Simulation summary

Ir(acac)3* ⟶ Ir(CH3C(O)CC(CH3)O)(acac)2* + H* over Ir(111) at a precoverage of 11.2 Al nm⁻², 1.61 nm² cell, acac: acetylacetonate by harmonic transition-state theory on RPBE//rev-vdW-DF2 (remark: the surface itself rearranges; the layer rearranges into a higher form than its reference, and a lower one may exist; the search may have missed a lower arrangement of the layer; may be too fast, as any rise to the separated fragments isn't counted; the reactant is unbound in this method, so this means little) -> log10 of the forward rate coefficient in s⁻¹ at 200 °C -0.2, log10 of the forward rate coefficient in s⁻¹ at 300 °C 2.1, log10 of the forward rate coefficient in s⁻¹ at 400 °C 3.8